Computed values

- molybdenum [Im$\bar{3}$m], cleavage along a (100) plane doped with Re at Mo sites, Re coverage 2.52 atoms nm⁻² or 1 per 4 primitive 1×1 cells, no net cell charge, cleavage through a 1.58 Å interlayer gap: r2SCAN meta-GGA (remark: this method missed its lab check; r2SCAN probably overstates the clean faces' magnetism) change in the relaxed work of separation per Re atom (its segregation energy from the crystal to the new surface, negative if it embrittles) 0.11 eV, relative change in the relaxed work of separation (from the pure crystal's) 0.6 %